First-principles data

[MACE-MPA-0 (machine-learned potential)] Ba2TiNbO6 in P4/mmm, tetragonal: formation energy = -3.08 eV per atom
[DFT-PBEsol] Co2PtNiAl4 in P4/mmm, tetragonal: formation energy = -0.71 eV per atom
[DFT-PBEsol] Mg3Cd3Zn6Se11S in P31m, trigonal: formation energy = -0.76 eV per atom
[PBE+D3(BJ)] Bi2ScSbSe2Te4 in Pm, monoclinic, ultrathin sheet, 1 layer: formation energy = -0.41 eV per atom
[DFT-PBE] Ba4Zr2SnPbO12 in I4/mmm, tetragonal (remark: doubtful: it includes the strain energy of another functional's geometry): formation energy = -2.56 eV per atom
[MACE-MPA-0+D3(BJ) (machine-learned potential)] Na2BaMgN2O8 in P-3, trigonal: formation energy = -1.42 eV per atom
[DFT-PBEsol] Li4TeSeO8 in Amm2, orthorhombic: formation energy = -1.47 eV per atom
[RPBE+D3] Sn2SSe3 in P2/m, monoclinic (remark: doubtful: it includes the strain energy of another functional's geometry): formation energy = -0.39 eV per atom
[DFT-PBEsol] Mo3Fe3Ge2 in Pmmm (remark: doubtful: it includes the strain energy of another functional's geometry): formation energy = 0.02 eV per atom
[DFT-PBEsol] VMo2NbO8 in Pmmm, orthorhombic (remark: doubtful): formation energy = -2.25 eV per atom
[PBE+D3(BJ)] MgSn2PbO4 in I4mm, tetragonal: formation energy = -1.54 eV per atom
[RPBE] HfPtS2Te2 in Pm, monoclinic (remark: doubtful: it includes the strain energy of another functional's geometry): formation energy = -0.62 eV per atom
[r2SCAN+D3(BJ)] GaAlNAs in R3m, rhombohedral (remark: doubtful: it includes the strain energy of another functional's geometry): formation energy = -0.38 eV per atom
[revPBE+D3(BJ)] SrAgAs in P63/mmc, hexagonal (remark: doubtful: it includes the strain energy of another functional's geometry): formation energy = -0.74 eV per atom
[DFT-r2SCAN] Na2SiO3 (disodium metasilicate) in Cmc21, orthorhombic (remark: doubtful: it includes the strain energy of another functional's geometry): formation energy = -2.55 eV per atom [measured: formation enthalpy -2.6 eV/atom (298 K)]
[WC] In4Ga2P3As3 in Cm, monoclinic (remark: doubtful: it includes the strain energy of another functional's geometry): formation energy = -0.24 eV per atom
[rSCAN] antifluorite dipotassium telluride (remark: doubtful: it includes the strain energy of another functional's geometry): formation energy = -1.19 eV per atom
[MACE-MPA-0+D3(BJ) (machine-learned potential)] ScTaO4 in Pc: formation energy = -3.38 eV per atom
[PBE+D3] BiInSe3 in P21/m: formation energy = -0.46 eV per atom
[r2SCAN+D4] In8AlGaSb10 in Cm, monoclinic (remark: doubtful: it includes the strain energy of another functional's geometry): formation energy = -0.21 eV per atom
[DFT-PBEsol] AgMg2 in P63/mmc, hexagonal: formation energy = 0.17 eV per atom
[DFT-PBE] MgZnSnSiO6 in R3, rhombohedral: formation energy = -2.08 eV per atom
[DFT-PBEsol] CaZrTe3 in Pnma, orthorhombic: formation energy = -1.09 eV per atom
[MACE-MPA-0 (machine-learned potential)] Nb2W2Te3Se5, ultrathin sheet: formation energy = -0.56 eV per atom
[MACE-MPA-0 (machine-learned potential)] NbWS4, sheet: formation energy = -0.93 eV per atom
[DFT-r2SCAN] YNbV5Sn6 in Cmm2, orthorhombic: formation energy = -0.27 eV per atom
[rev-vdW-DF2] In2TeSe in Pmn21, orthorhombic: formation energy = -0.38 eV per atom
[PET-MAD-S 1.6 (machine-learned potential)] Cd2ZnTe3 in Cc, monoclinic: formation energy = -0.58 eV per atom
[PET-MAD-S 1.6 (machine-learned potential)] PtPdGeSi in P21/m: formation energy = -0.52 eV per atom
[DFT-r2SCAN] GaScO3 in Cm, monoclinic (remark: doubtful: it includes the strain energy of another functional's geometry): formation energy = -2.87 eV per atom
[DFT (LDA)] In3Ga3TeSe5 in Pm, monoclinic (remark: doubtful: it includes the strain energy of another functional's geometry): formation energy = -0.36 eV per atom
[AM05] TaN in P-62m (remark: doubtful: it includes the strain energy of another functional's geometry): formation energy = -1.47 eV per atom [measured: TaN (hexagonal): formation enthalpy -251 kJ/mol (298 K)]